compound, symmetry, method, result
monoclinic Hf₂TiTe₄, "C2/m, monoclinic", r²SCAN+rVV10, elastic constant (C11) 122 GPa; elastic constant (C12) 27.4 GPa; elastic constant (C13) 33.0 GPa; elastic constant (C22) 90.8 GPa; elastic constant (C23) 39.4 GPa; elastic constant (C33) 121 GPa
tetragonal Rh₂HfGa, "I4/mmm, tetragonal", r2SCAN, elastic constant (C11) 279 GPa; elastic constant (C12) 174 GPa; elastic constant (C13) 165 GPa; elastic constant (C33) 292 GPa; elastic constant (C44) 96.4 GPa; elastic constant (C66) 139 GPa